hydroxylated α-cristobalite SiO2(101) (single silanols, 4.9 OH/nm²), band of the Y-O stretch of OH bonded to Y (one mode per cell) at the reacting site before the step Y-O-H* + HfCl4 → Y-O-HfCl3* + HCl (earlier: YCp3 binds at O-H and loses Cp as CpH, then H2O replaces the grafted group's Cp with OH, releasing CpH (twice)), in-plane cell area of 1.6 nm² | r2SCAN+rVV10 (remark: not checked against measurements; one OH had gained or lost an atom beforehand, which the equation doesn't show; noisy force constants; less sure, as it couples to atoms that were held) | infrared intensity I⊥ (per cell, field perpendicular to the surface plane): 130 km/mol
H-passivated Si(111) (initially one H per top-layer Si) with HF added at a coverage of 2.6 nm⁻², recoil ejection of F from the surface, fluorine at the very top of the slab, attached through 1 F–Si bond, recoiling perpendicularly outward, 0 K, 1.15 nm² cell | r2SCAN molecular dynamics (remark: this method missed its lab check on differences between elements' cohesive energies; may be off, as the trajectory didn't conserve energy well; from the kinematics of one elastic head-on hit from behind, so not a sputtering threshold) | binary-collision lower limit on the He ion energy needed for the threshold recoil: 8.34 eV | binary-collision lower limit on the Ne ion energy needed for the threshold recoil: 4.80 eV | binary-collision lower limit on the Ar ion energy needed for the threshold recoil: 5.49 eV | binary-collision lower limit on the Kr ion energy needed for the threshold recoil: 7.96 eV | binary-collision lower limit on the Xe ion energy needed for the threshold recoil: 10.9 eV | threshold electron energy for knock-on ejection: 39.9 keV
hydroxylated α-Al2O3(0001) (15.3 bridging OH/nm²), band of the Hf-O stretch of O bonded to two Al and Hf (mixed with the Al-O stretch of O bonded to two Al and Hf; one mode per cell) at the reacting site after the step O-H* + HfCl4 → O-HfCl3* + HCl, in-plane cell area of 1.4 nm² | rev-vdW-DF2 (remark: not checked against measurements; the product may have lower forms) | infrared intensity I⊥ (per cell, field perpendicular to the surface plane): 110 km/mol
wz-AlN:Li,Ti with 8.33% Li and 16.7% Ti as percentages of all cation sites, zero stress, single Al36Ti8Li4N48 SQS, homogeneous polarization switching via the nonpolar h-BN-like phase | LDA (remark: not checked against measurements) | polarization switching barrier: 57.2 meV per formula unit | energy of the switched state referenced to the as-built state, dopants staying on the same sites: -2.1 meV per formula unit | Ps along c (ΔP/2): 128.5 μC/cm2
amorphous InGaZnO4 surface carrying 6.9 × 10¹⁴ OH/cm², band of the rock of CH3 bonded to C (mixed with the rock of CH2 bonded to C and N; the higher in wavenumber of 2 such; one mode per cell) at the reacting site before the step O-H* + O-SiH2(NEt2)* → (O)2SiH2* + HNEt2 (earlier: SiH2(NEt2)2 binds at O-H and loses NEt2 as HNEt2), in-plane cell area of 1.2 nm² | r2SCAN+rVV10 (remark: not checked against measurements; one small patch, and a learned potential made the glass) | infrared intensity I⊥ (per cell, field perpendicular to the surface plane): 4.0 km/mol
hydroxylated anatase TiO2(001) surface (4.7 terminal OH/nm²), C atom (in C8H25HfN4; bonded to 3 H and N; one of 8 alike) of reacted Hf(NMe2)4 (turned into C8H25HfN4 (with H from the slab, on O and Ti)), 0.78 nm⁻² coverage | r2SCAN ΔSCF on r2SCAN+rVV10 geometries (remark: not checked against measurements; the real surface's full reconstruction is left out; other products may be lower) | core-level C 1s binding-energy shift relative to C bonded to 3 H and N in gaseous Hf(NMe2)4, a mean over 8 such atoms: -0.26 eV | ΔEIS(C 1s) relative to C bonded to 3 H and N in gaseous Hf(NMe2)4, averaged over 8 such atoms: 0.99 eV | final-state (screening) contribution to the C 1s core-level shift relative to C bonded to 3 H and N in gaseous Hf(NMe2)4, a mean over 8 such atoms: -1.25 eV
aluminum nitride (AlN), Os-on-Al substitution, net magnetization 1 μB (q = +2), 0 μB (q = +1) | HSE06 (remark: such energies were too low in their lab check) | vertical photoluminescence energy for electron capture at charge +2: 3.55 eV | vertical defect-to-conduction-band transition energy, initial charge +1: 4.89 eV | vertical PL energy, valence band hole captured by the defect at q = +1: 0.70 eV | vertical optical transition energy for hole ionization at q = +2: 2.04 eV
the gas-phase abstraction Ir(Me-amd)(CO)2 + Cl → Ir(CH3NC(CH2)NCH3)(CO)2 + HCl, Me-amd: N,N'-dimethylacetamidinate | transition-state theory with Eckart tunneling on ωB97M-V//ωB97X-D3(BJ) (remark: not checked against measurements; overstated, as the saddle lies below the reactants; the pair may be trapped as a complex) | log₁₀ of the second-order rate constant (cm³ molecule⁻¹ s⁻¹) in the infinite-pressure limit at 100 °C: -10.4 | log₁₀ of the second-order rate constant (cm³ molecule⁻¹ s⁻¹) in the infinite-pressure limit at 200 °C: -10.8 | log₁₀ of the second-order rate constant (cm³ molecule⁻¹ s⁻¹) in the infinite-pressure limit at 300 °C: -11.0 | log₁₀ of the second-order rate constant (cm³ molecule⁻¹ s⁻¹) in the infinite-pressure limit at 400 °C: -11.2
Si0.5Ge0.5(100)-(2×1), with one Cl on each dimer atom, etch step (*Ge)2SiCl2 + Cl(g) → (*Ge)SiCl3 + *Ge• (Cl• breaking the Si-Ge back bond, from the Si side; once the site has reacted with 1 Cl2), at a site where one Si atom starts bonded to Cl at 2.03, Cl at 2.09, Ge at 2.37, Ge at 2.43 Å, 1.22 nm² cell | HSE06-D3(BJ)//r2SCAN+rVV10 (remark: not checked against measurements; includes the strain of a crowded layer; one random arrangement of the alloy; the path was followed in a higher electronic state; without the halogen atom's spin-orbit coupling) | E(product) − E(separated reactants): -2.67 eV
amorphous In-Zn oxide (In:Zn = 1:2), O atom (bonded to 1 In and 3 Zn; 3.23 Å from the defect) at interstitial H (charge -1; as H on metal; nearest metals Zn at 1.6 Å, In at 1.9 Å, Zn at 2.1 Å, Zn at 2.6 Å and Zn at 3.2 Å) | r²SCAN (remark: such values missed their lab check; a learned potential made the glass; usually not the lowest form at this charge; the sign means little, as η is near 1) | ¹⁷O QCC (C_Q): -1.83 MHz | asymmetry ηQ of the quadrupole coupling tensor: 0.95
extra beryllium atom in porous organosilicate glass (SiCOH) with a 2:3 methyl-to-Si ratio, net charge +2, Fermi energy at midgap, cell average over ground-state sites | HSE06 on r2SCAN geometries (remark: not checked against measurements; the glass is a bond-switching model) | solution energy with a gas-phase Be atom as reference: -2.35 eV
amorphous oxide with a metal composition of In:Ga:Zn = 1:2:1, random atom, defectless | HSE06 ΔSCF on r2SCAN geometries (remark: not checked against measurements; a learned potential made the glass) | mean core-level binding-energy shift ΔEB of O 1s (7 sites bonded to 2 In and 1 Ga, zero at the O average of the defect-free film): -0.37 eV | average O 1s chemical shift for oxygen bonded to 2 In, 1 Ga and 1 Zn (6 sites, relative to the mean oxygen binding energy in the defect-free film): -0.18 eV | mean core-level binding-energy shift ΔEB of O 1s (14 sites bonded to 1 In and 2 Ga, zero at the O average of the defect-free film): 0.05 eV | average O 1s chemical shift for oxygen bonded to 1 In, 2 Ga and 1 Zn (4 sites, relative to the mean oxygen binding energy in the defect-free film): 0.36 eV | average O 1s chemical shift for oxygen bonded to 1 In, 1 Ga and 1 Zn (8 sites, relative to the mean oxygen binding energy in the defect-free film): -0.23 eV | average O 1s chemical shift for oxygen bonded to 1 In, 1 Ga and 2 Zn (4 sites, relative to the mean oxygen binding energy in the defect-free film): -0.06 eV
La2Si2O7 in the amorphous state, one Ar atom, at one cell's bottleneck, in a ring of 2 La, 2 Si and 4 O atoms, centred 1.89 Å from the nearest atom of the undisturbed glass, closest contact Ar to O 2.49 Å, at the transition state | r2SCAN+rVV10 (remark: a learned potential made the glass; bonds of the glass change) | Bader effective charge of argon: -0.03 e | maximum atomic displacement of the glass: 0.61 Å | distortion energy of the glass matrix: 1.13 eV
clean rutile GeO2 (110) surface, ordered monolayer of the phosphonic acid C4H11O3P (R-PO(OH)2 → RPO3H* + H*, R = butyl, H* on a surface anion), molecular coverage 4.2 nm⁻², 3 per periodic cell | rev-vdW-DF2 (remark: sensitive to the slab's thickness; not every molecule is bonded to the surface; protons moved, so the layer isn't quite the equation's product) | tail gauche bond count: 0 per cell | average number of bonds formed with the substrate: 1.33 per molecule | average adsorbate–substrate bond length d(O–Ge): 1.97 Å
adsorbed Hf monomer at a type-B step (triangular microfacet) on Al(111) | transition-state theory on PBEsol with r2SCAN+rVV10's prefactor (remark: the same calculation in r2SCAN+rVV10 missed its lab check on barriers; the adatom is metastable, as it's lower once it enters or rearranges the surface) | rate constant k(25 °C) per path for terrace hops: 5.3e+08 s⁻¹ | rate constant k(100 °C) per path for terrace hops: 2.7e+09 s⁻¹ | rate constant k(250 °C) per path for terrace hops: 1.8e+10 s⁻¹ | rate constant k(400 °C) per path for terrace hops: 5e+10 s⁻¹
amorphous Ga-Zn oxide (Ga:Zn = 1:1), O atom (bonded to 2 Ga and 2 Zn at 1.91 to 2.13 Å), defect-free, quenched sample 8 | LAK on r2SCAN geometries (remark: such values missed their lab check; a learned potential made the glass) | ¹⁷O QCC (C_Q): -3.38 MHz
initially bare tetragonal SrTiO3(001), TiO2-ended, after replacing 5.0 O per nm² by 2 Br each, reaction O(surface) + Br2(g) → 2 Br(surface) + 1/2 O2(g), 1.21 nm² cell | r2SCAN+rVV10 (remark: not checked against measurements; a rebuilt layer, which a real surface needn't reach) | coverage-averaged reaction energy, 0 → this coverage: -0.04 eV
Re interstitial in a-Ni60Nb40, largest-void insertion with ionic relaxation, mean of the per-site values | r²SCAN (remark: a learned potential made the glass) | Bader partial charge of rhenium at rest, not at the saddle point: -0.70 e | volume assigned to rhenium at rest by Bader partitioning of the charge density: 18.0 Å3 | magnetic moment of Re at rest: 0 μB | shortest Re–X distance (X = any atom), relaxed geometry: 2.44 Å
La/K co-doped perovskite BaTiO3 (1 La_Ba + 1 K_Ba per 8 f.u.), minimum-energy configuration among those sampled, fully optimized, Cm symmetry, a ≤ b ≤ c in pseudocubic notation | PBEsol on r2SCAN+rVV10 geometries (remark: this method missed its lab check) | electronic contribution to the permittivity along a: 6.10 | relative permittivity at optical frequencies for E ∥ b: 6.10 | ε∞ along c: 6.04
adsorbed SiHCl2 on Si-terminated NbSi2(10-12) carrying 9.1 pre-adsorbed Cl per nm², in-plane cell area 1.53 nm² | rev-vdW-DF2 (remark: the surface itself rearranges; the layer rearranges into a higher form than its reference, and a lower one may exist; the layer has a lower arrangement that the search missed; the search may have missed a lower arrangement of the layer; may include a further rebuilding of the surface) | minimum Si-Si bond length between adsorbate and surface: 2.43 Å | r_max(Cl–Si), adsorbate-internal bonds: 2.08 Å | intramolecular Si–H bond length of the adsorbed species: 1.49 Å
amorphous ternary oxide containing indium and gallium in a mole ratio of 1 to 5, Ga atom (bonded to 4 O; 2.06 Å from the defect) at an O vacancy holding one H (charge +1; as H on metal; the missing O was bonded to 1 In and 2 Ga; nearest metals Ga at 1.9 Å, Ga at 2.1 Å, In at 2.2 Å, Ga at 3.6 Å and Ga at 3.6 Å) | r²SCAN (remark: not checked against measurements; a learned potential made the glass; without the cell's charged background, about 0.2 eV higher per unit of positive charge; with the core hole its sign may differ) | initial-state Ga 1s core-level binding energy shift relative to the Ga average in the defect-free film: 0.54 eV | Ga 1s binding energy shift in the initial-state approximation, relative to the same atom without the defect: 0.65 eV
rhombohedral lithium tantalate (LiTaO3) (space group R3c, #161), isostructural with LiNbO3, stretched biaxially to equal strains in the (0001) plane, thickness free to change | r²SCAN (remark: past the first instability in r2SCAN) | in-plane Cauchy stress (σ1 + σ2)/2 under 8% biaxial strain: 12.7 GPa | in-plane Cauchy stress (σ1 + σ2)/2 under 10% biaxial strain: 13.2 GPa
hydroxylated monoclinic HfO2(-111), with 2.3 terminal OH and 2.3 bridging OH per nm², after 4.6 exchanges per nm² of OH for F, one impact of a neutral 25 eV Ar atom, incident along the normal, on a line that passes 1.81 Å from O 0.2 Å below the top and 0.91 Å from O 1.0 Å below the top, slab at 0 K, depths below the host's highest atom, negative above it | r2SCAN molecular dynamics (remark: one trajectory, not a mean) | lattice kinetic energy of the slab at time 45.9 fs: 9.57 eV | lattice kinetic energy of the slab at time 87.1 fs: 8.84 eV | lattice kinetic energy of the slab at time 120 fs: 6.99 eV | lattice kinetic energy of the slab at time 135 fs: 6.90 eV | lattice kinetic energy of the slab at time 165 fs: 9.76 eV | lattice kinetic energy of the slab at time 206.1 fs: 10.27 eV
Nb4N3 (space group I4/mmm), B trapped at a vacancy of N, the lowest of the inequivalent N sites, B next to 6 Nb | PBEsol on rescaled r2SCAN geometries (remark: not checked against measurements; includes the vacancy's move to another kind of site; a site further from the vacancy may bind it more) | ZPE-uncorrected E_bind(B_i–vacancy) with attraction taken as positive: -0.17 eV | trapping energy of interstitial boron at the vacancy (positive if trapping is favourable, including r2SCAN zero-point energy): -0.17 eV
N replacing O near the interface of an amorphous Al2O3 layer on amorphous InGaZn4O7, at a depth of 6.4 Å in amorphous InGaZn4O7 from interface 1, with 1 Ga, 1 In and 2 Zn nearest neighbors | HSE06 (remark: one site in one model) | net spin moment, q = +5: 0.00 μB | nearest-neighbor distance of the N atom, to O, charge state +5: 1.231 Å | intrinsic atomic orbital charge, N atom, q = +5: 0.25 e
ScAl (space group Pm-3m), free-standing 4.06 nm thick (110) film, 17 atomic layers, 300 K, current along [001] | r²SCAN (remark: not checked against measurements) | ballistic electrical conductance per unit transverse length: 19.3 G₀/nm | Sharvin conductance per unit area: 0.369 ×10¹⁵ S/m² | bulk-normalized ballistic conductance per area: 0.972 | conductivity normalised by its bulk value at the same constant τ: 0.882
tetragonal hafnium silicate (HfSiO4) (space group I4_1/amd, #141), complex formed by a P-on-Si substitution and a N-on-O substitution, charge +1, spin 1/2, about Cs symmetry, nucleus: P with 3 O at 1.54 Å and 1 N at 1.63 Å, part of the defect, 1.63 Å from the atom with the most spin | PBEsol on HSE06 geometries (remark: the isotropic part lacks core polarization; in a test radical the isotropic part was over 25% off the all-electron value) | ³¹P Fermi contact hyperfine constant: -77.3 MHz | dipolar ³¹P hyperfine coupling T (A∥ = A_iso + 2T): -2.15 MHz
gaseous Y(NH2)(OEt)2⁻, doublet, anion of: amidodiethoxoyttrium | ωB97X-D3(BJ) | Hirshfeld charge of the yttrium atom: 0.20 e | Hirshfeld charge of the amido ligand: -0.37 e | net Hirshfeld charge of each ethoxy ligand: -0.41 e | Hirshfeld spin on Y: 0.93 | net spin population on the amido moiety in the Hirshfeld scheme: 0.02 | Hirshfeld spin population on each ethoxo ligand: 0.02
CuBiP2S6 monolayer with the CuInP2S6 prototype structure, in a form with the mobile ion in the middle plane, moved towards the other metal, on the polar form's lattice | PBEsol (remark: not checked against measurements) | energy measured from the polar state: 143.79 meV per 10-atom cell
amorphous Ga-Zn oxide (Ga:Zn = 1:2), Zn atom (bonded to 4 O; to 5 O without the defect; 2.27 Å from the defect) at an O vacancy holding one H (charge +1; as H on metal; the missing O was bonded to 1 Ga and 3 Zn; nearest metals Zn at 1.7 Å, Zn at 2.3 Å, Zn at 2.5 Å, Zn at 2.6 Å and Ga at 3.3 Å) | r²SCAN (remark: not checked against measurements; a learned potential made the glass; includes a lasting rearrangement of the glass; without the cell's charged background, about 0.2 eV higher per unit of positive charge; with the core hole its sign may differ) | initial-state Zn 1s core-level binding energy shift relative to the Zn average in the defect-free film: -0.10 eV | Zn 1s binding energy shift in the initial-state approximation, relative to the same atom without the defect: 0.06 eV
the reaction Mo((CH3)3CN)2(N(CH3)2)2(g) + 2 SiH4(g) → MoSi2(s) + 2 (CH3)3CNH2(g) + 2 CH3NCH2(g) + 3 H2(g) | ωB97M(2) with measured sublimation enthalpies and rev-vdW-DF2's formation energy of the solid (remark: the same calculation in ωB97M-V missed its lab check) | reaction enthalpy at 298 K: -1.53 eV
the gas-phase dissociative ionization e⁻ + TaF5(OH2) → TaF4(OH2) + F⁺ + 2 e⁻ | CCSD(T)//ωB97X-D3(BJ) (remark: not checked against measurements) | thermodynamic threshold (T = 0 K): 23.62 eV